Calculated properties

compound  case  theory  remark  infrared intensity (per cell, field normal to the surface) [km/mol]
α-cristobalite SiO$_2$(101) surface with 4.9 single silanol groups per nm²  band of the bend of OH bonded to Si (one mode per cell) at the reacting site after the step O-H* + Ir(EtCp)(cod) → O-Ir(cod)* + EtCpH (cod = 1,5-cyclooctadiene), 1.6 nm² surface cell  r²SCAN+rVV10  not checked against measurements; the product may have lower forms  84